First-principles data

Al5C3N (space group P6_3/mmc, No. 194) by r2SCAN+rVV10 -> bulk modulus B0 182 GPa
CsPb2Nb3O10 (space group Pmc21) by HSEsol -> calculated E_gap 2.71 eV
Cu4Al4Si7Se18 (space group C2, No. 5) by r2SCAN+rVV10 -> ρ_calc 4.21 g/cm³, decomposition energy ΔEd (compound minus competing phases) 25 meV atom⁻¹, cohesive energy (E_coh) 4.01 eV atom⁻¹
Lu2HfSnS6 (space group Pm, No. 6) by r2SCAN+rVV10 -> volume per atom 22.6 Å³ per atom
MgCdSn2As4 (space group I-4, No. 82) by r2SCAN+rVV10 -> heat of formation -0.29 eV atom⁻¹
Al7Cr3Te14 (space group R-3) by r2SCAN+rVV10 -> heat of formation -0.47 eV atom⁻¹
Li4TaNb3O12 (space group R3, No. 146) by HSE06 hybrid DFT -> ρ_calc 5.36 g/cm³, decomposition energy ΔEd (compound minus competing phases) 2 meV atom⁻¹
(41-50) Th3Pt4 surface (space group R-3, No. 148) by r2SCAN meta-GGA -> electron work function 3.18 eV
Lu6WO12 (space group R-3) by HSE06 hybrid DFT -> calculated lowest direct bandgap 4.41 eV, calculated E_gap with SO coupling 4.23 eV
LaCuAl3 (space group I4mm), (100) surface by r2SCAN meta-GGA -> specific surface energy 1.36 J m-2
Ag2SnTe2Se (space group Cmc2_1, No. 36) by r2SCAN+rVV10 -> ρ_calc 5.96 g/cm³, decomposition energy ΔEd (compound minus competing phases) 56 meV atom⁻¹, cohesive energy (E_coh) 3.05 eV atom⁻¹
K2TiSeS2 (space group C2/c, No. 15) by r2SCAN+rVV10 -> heat of formation -1.51 eV atom⁻¹
VPd2 (space group Immm) by r2SCAN meta-GGA -> ρ_calc 10.10 g/cm³, decomposition energy ΔEd (compound minus competing phases) -49 meV atom⁻¹, cohesive energy (E_coh) 4.60 eV atom⁻¹, Fermi-level density of states 0.63 per eV per atom
MnThU3N8 (space group I4mm, No. 107) by HSE06 hybrid DFT -> calculated lowest direct bandgap 0.90 eV
FeB-type HfSi (space group Pnma), (210) surface by RPBE -> carbon adsorption energy calculated with the RPBE functional 2.66 eV
Mn3V3O8 (space group P-1), (001) surface by RPBE -> RPBE molecular adsorption energy of CO2 -0.94 eV